Computed values

| Compound | Space group | System | Functional | Result |
|---|---|---|---|---|
| Ti2PtAl3 | Imma, orthorhombic | - | r²SCAN-L | average DOS within approximately ±0.4 eV of the Fermi level 0.622 states/eV per atom |
| Ba2Pt2Ga3Pb | P1, triclinic | - | DFT (LDA) | average DOS within approximately ±0.4 eV of the Fermi level 0.528 states/eV per atom |
| Au4CdSb3 | Cmmm, orthorhombic | - | DFT-r2SCAN | average DOS within approximately ±0.4 eV of the Fermi level 0.447 states/eV per atom |
| Nb2Mo3 | R-3m, rhombohedral | - | r²SCAN+rVV10+SOC | average DOS within approximately ±0.4 eV of the Fermi level 0.542 states/eV per atom |
| MoCr7 | R-3m | V substituting for Cr (site 3 of 3), 1 in 28 | r²SCAN+rVV10 | average DOS within approximately ±0.4 eV of the Fermi level 0.670 states/eV per atom |
| Ba2SrGa | P4/mmm | La substituting for Ba, 1 in 16 | vdW-DF | average DOS within approximately ±0.4 eV of the Fermi level 1.065 states/eV per atom |
| V4SbSe8 | I-4m2, tetragonal | neutral interstitial H (H_i), 26 atoms per supercell | DFT-PBEsol | average DOS within approximately ±0.4 eV of the Fermi level 0.581 states/eV per atom; spin polarization P close to the Fermi level -5.08 %; cell spin magnetic moment 5.414 μ_B; maximum site-projected spin moment 0.922 μ_B |
| CeRu2Ge2 | I4/mmm, tetragonal | neutral Ce vacancy (VCe), 25 atoms per supercell | PBEsol+SOC | average DOS within approximately ±0.4 eV of the Fermi level 1.459 states/eV per atom; cell spin magnetic moment 1.988 μ_B; maximum site-projected spin moment 0.441 μ_B; max. abs. orbital moment on a single atom 0.461 μ_B |
| Th2Zn17-type Y2Fe17 | - | neutral Fe vacancy (VFe) (13-fold site), 38 atoms per supercell | DFT-r2SCAN | average DOS within approximately ±0.4 eV of the Fermi level 0.670 states/eV per atom; spin polarization P close to the Fermi level -58.69 %; cell spin magnetic moment 83.93 μ_B; maximum site-projected spin moment 3.141 μ_B |
| In4N3P | P3m1, trigonal | Sn-on-In substitution (SnIn) (site 2 of 4), site fraction 1/16 | r²SCAN+SOC | average DOS within approximately ±0.4 eV of the Fermi level 0.084 states/eV per atom |
| Hf2Mo3Cr | R-3m, rhombohedral | - | DFT-HSE06 | average DOS within approximately ±0.4 eV of the Fermi level 0.438 states/eV per atom |
| Y4BSe3 | Cmmm, orthorhombic | - | WC | average DOS within approximately ±0.4 eV of the Fermi level 0.307 states/eV per atom |